Within r²SCAN, the (11-20) surface of SnGeSeTe (space group R3m) (6.3 Å film) is found to have an average nearest-neighbour interatomic distance of 2.642 Å, a geometric slab thickness excluding atomic radii of 4.208 Å and a shortest interatomic distance d_min of 2.533 Å.
The (110) surface of PtPd5Ag4 (space group P4/mmm) (7.9 Å film) was studied in r²SCAN, where its average nearest-neighbour interatomic distance equals 2.756 Å, its geometric slab thickness excluding atomic radii equals 6.097 Å and its shortest interatomic distance d_min equals 2.689 Å.
the (112̄0) rhombohedral InBiTe₂ surface (space group R3̄m) (9.0 Å film) was studied in r²SCAN, where its average nearest-neighbour interatomic distance equals 3.015 Å, its geometric slab thickness excluding atomic radii equals 6.815 Å and its shortest interatomic distance d_min equals 2.953 Å.
Within r²SCAN, the (001) orthorhombic Hf₅NbRu₆ surface (space group Immm) (6.8 Å film) is found to have an average nearest-neighbour interatomic distance of 2.707 Å, a geometric slab thickness excluding atomic radii of 4.591 Å and a shortest interatomic distance d_min of 2.624 Å.
Within PBEsol, the (100) tetragonal Ti₂Au₃ surface (space group P4/nmm) (8.4 Å film) is found to have an average nearest-neighbour interatomic distance of 2.682 Å, a geometric slab thickness excluding atomic radii of 6.760 Å and a shortest interatomic distance d_min of 2.638 Å.
Within r²SCAN, the (100) surface of HfZrZn4 (space group Immm) (4.3 Å film) is found to have an average nearest-neighbour interatomic distance of 2.786 Å, a geometric slab thickness excluding atomic radii of 2.680 Å and a shortest interatomic distance d_min of 2.780 Å.
Within r²SCAN, the (100) surface of BPSe4 (space group I-4) (11.2 Å film) is found to have an average nearest-neighbour interatomic distance of 2.072 Å, a geometric slab thickness excluding atomic radii of 11.37 Å and a shortest interatomic distance d_min of 1.913 Å.
the (110) B2 iron monosilicide surface (5.8 Å film) was studied in r²SCAN, where its average nearest-neighbour interatomic distance equals 2.345 Å, its geometric slab thickness excluding atomic radii equals 3.936 Å and its shortest interatomic distance d_min equals 2.327 Å.
Within PBEsol, a (001) film of MoRu6 (about 12 Å thick ({210} on the underlying cubic axes), with Fe for the outermost Ru) is found to have an average nearest-neighbour interatomic distance of 2.543 Å, a height difference Δz between the highest and lowest atoms of 10.50 Å and a first-neighbor distance from a substitutional site to the film's host atoms of 2.433 Å.
Within HSE06, the (010) surface of CdZn4Se2Te3 (space group Cm) (4.2 Å film) is found to have an average nearest-neighbour interatomic distance of 2.490 Å, a geometric slab thickness excluding atomic radii of 3.168 Å and a shortest interatomic distance d_min of 2.380 Å.
The (010) surface of VMoO5 (space group Cm) (3.7 Å film) was studied in r²SCAN, where its average nearest-neighbour interatomic distance equals 1.714 Å, its geometric slab thickness excluding atomic radii equals 2.404 Å and its shortest interatomic distance d_min equals 1.576 Å.
the (0001) rhombohedral Ti₂W₃ surface (space group R3̄m) (4.6 Å film) was studied in r²SCAN, where its average nearest-neighbour interatomic distance equals 2.467 Å, its geometric slab thickness excluding atomic radii equals 3.306 Å and its shortest interatomic distance d_min equals 2.408 Å.
The (001) surface of ZrMoGe (space group Pnma) (8.3 Å film) was studied in r²SCAN, where its average nearest-neighbour interatomic distance equals 2.643 Å, its geometric slab thickness excluding atomic radii equals 6.615 Å and its shortest interatomic distance d_min equals 2.569 Å.
Within HSE06, the (100) tetragonal Mg₄ZnSe₅ surface (space group I4̄m2) (4.1 Å film) is found to have an average nearest-neighbour interatomic distance of 2.457 Å, a geometric slab thickness excluding atomic radii of 3.361 Å and a shortest interatomic distance d_min of 2.371 Å.
the (112̄0) rhombohedral LiSnBr₃ surface (space group R3c) (3.6 Å film) was studied in PBEsol, where its average nearest-neighbour interatomic distance equals 2.523 Å, its geometric slab thickness excluding atomic radii equals 5.113 Å and its shortest interatomic distance d_min equals 2.482 Å.
Within HSE06, the (010) triclinic Mg₂Ta₂O₇ surface (space group P1̄) (5.1 Å film) is found to have an average nearest-neighbour interatomic distance of 1.895 Å, a geometric slab thickness excluding atomic radii of 4.080 Å and a shortest interatomic distance d_min of 1.826 Å.